HSE06 gives the Sr–Sr complex (SrLa–SrLa) in rhombohedral AlLaO₃ (space group R-3c) a transition level above valence band (0/-2) of 0.43 eV and a transition level below conduction band (0/-2) of 5.04 eV.
r2SCAN with HSE06 band edges gives vanadium on the Al site in VAlO₄ (space group C2/m) (in the growth that favours it most) a formation energy with Fermi level at valence band top (charge +2) of -4.89 eV, a formation energy with Fermi level at valence band top (charge +1) of -2.51 eV, a formation energy with Fermi level at valence band top (charge 0) of 0.07 eV and a formation energy with Fermi level at valence band top (charge -1) of 3.31 eV.
r2SCAN predicts that InAuPd₄ (space group C2/m) has a field gradient Vzz (Au) of 9.92 ×10²¹ V/m², a field gradient's asymmetry (Au) of 0.29, a quadrupole coupling size (Au) of 131 MHz and a highest NQR line (Au) of 66.5 MHz.
r2SCAN with HSE06 band edges gives Cl incorporated on the O sublattice (ClO) in La₂OSeF₂ (space group R-3m) (in the growth that favours it most) a formation energy with Fermi level in mid gap of 0.53 eV.
r2SCAN + spin-orbit coupling predicts that Ni₁₀ScLa (space group Pmmm) has a magnetic anisotropy constant of 0.22 MJ/m³, a magnetic anisotropy energy of 0.021 meV per magnetic atom, a magnetic anisotropy field of 2.0 T, a magnetic hardness parameter of 1.94 and a bound on the energy product of 14 kJ/m³.
r2SCAN predicts that Au-197 Moessbauer spectrometry of AuCu₂Sc (space group I4/mmm) has a quadrupole splitting (Au) of -0.99 mm/s, a field gradient Vzz (Au) of -9.35 ×10²¹ V/m² and a field gradient's asymmetry (Au) of 0.00.
r2SCAN predicts that Sr8PtAu2 (space group C2/m) has a field gradient Vzz (Pt) of -7.24 ×10²¹ V/m², a field gradient's asymmetry (Pt) of 0.60, a field gradient Vzz (Au) of -11.6 ×10²¹ V/m², a field gradient's asymmetry (Au) of 0.29, a quadrupole coupling size (Au) of 154 MHz and a highest NQR line (Au) of 77.9 MHz.
r2SCAN predicts that BiGaPt₂ (space group P2₁/m) has a field gradient Vzz (Pt) of -16.8 ×10²¹ V/m² and a field gradient's asymmetry (Pt) of 0.30.